Computed values

compound; case; method; remark; result
B/P co-doped amorphous silica (3 B and 2 P per 14 Si, Si₂₈B₆P₄O₇₅ supercell); reaction Si-O + HCl → Si-Cl + H-O of one molecule with one Si-O bond, at one 1.61 Å bond picked as typical, with the attacked Si bonded to 4 O, and the leaving O to 2 Si at an angle of 147° to the bond; transition-state theory on r²SCAN+rVV10; "not checked against measurements; the glass is a bond-switching model; the highest of 2 saddles; rough, as the saddle's unstable mode wasn't resolved; no tunnelling or back reaction"; "base-10 logarithm of the ZPE-inclusive rate prefactor in s⁻¹ at 25 °C 10.7; log10 rate coefficient (s⁻¹, molecule already at the bond, 400 °C) -3.1; log10 of the reaction rate per bond in s⁻¹ at 400 °C, in equilibrium with the gas at 1 bar -7.3; base-10 logarithm of the ZPE-inclusive rate prefactor in s⁻¹ at 400 °C 11.3; log10 rate coefficient (s⁻¹, molecule already at the bond, 900 °C) 3.2; log10 of the reaction rate per bond in s⁻¹ at 900 °C, in equilibrium with the gas at 1 bar -2.0"
amorphous GeSe2; reaction Ge-Se + NH3 → Ge-NH2 + H-Se of one molecule with one Ge-Se bond, at one 2.38 Å bond picked as typical, with the attacked Ge bonded to 4 Se, and the leaving Se to 2 Ge at an angle of 80° to the bond; transition-state theory on r²SCAN+rVV10; "not checked against measurements; a learned potential made the glass; a higher saddle may lie on the way; no tunnelling or back reaction"; base-10 logarithm of the ZPE-inclusive rate prefactor in s⁻¹ at 900 °C 11.4